DFT results

Q: What does DFT-r2SCAN give for P substituting for Si at the (103)[010] symmetric tilt grain boundary in C11b WSi2 (most stable site, one solute atom per 1.00 nm²)?
A: The closest P-W separation at the solute atom is 2.57 Å, the closest P-Si separation at the solute atom is 2.66 Å, the net Bader charge of the P solute is -0.80 e and the Voronoi volume of the P solute is 13.7 Å³.